Calculated properties

[GGA-PBEsol] CrMoN2 (space group Pmma) (remark: doubtful: the cells may differ in a second way, such as a distortion that only some of them made, so their differences needn't come from the stated change): DOS within ~0.4 eV of E_F = 0.615 states/eV per atom, energy relative to the Cm ordering = 19.85 meV atom⁻¹
[TPSS] tetragonal Pb2Cd3ZnSe6 (space group P4/mmm): DOS within ~0.4 eV of E_F = 0.176 states/eV per atom
[optB88-vdW] W2Mo2Se3Te5 (space group Pm), +1.5% biaxial strain in the (001) plane, other dimensions held: DOS within ~0.4 eV of E_F = 0.320 states/eV per atom
[GGA-PBE] Ti3VO8 (space group P-4m2), -1.6% uniaxial strain along [001]: DOS within ~0.4 eV of E_F = 0.244 states/eV per atom, spin polarization near the Fermi level = 86.45 %, highest spin magnetic moment among all atomic sites = 0.944 Bohr magnetons, energy difference ΔE with respect to the unstrained lattice = 1.091 meV atom⁻¹, σ (uniaxial, tension positive) = -1.707 GPa